At the PBEsol ΔSCF on HSE06 geometries level, a Si atom (bonded to 3 Si at 2.35 to 2.39 Å; 2.1 Å from the defect's centre; 0.7 Å into the Si0.5Ge0.5 from the interface) at a Si vacancy (charge -1; spin moment 1 μB; 2.1 Å into the Si0.5Ge0.5 from the interface) in a stack of epi-Si0.5Ge0.5 on (001) Si with no strain relaxation (remark: atoms' shifts narrowly missed their lab check; one small model of the interface; includes a move of the unpaired electrons, which photoemission may not show; the frozen core made Si's shifts 12% too large in test molecules) shows a Si 2p final-state shift vs. the average peak position in the interior of the pristine Si0.5Ge0.5 of -0.35 eV.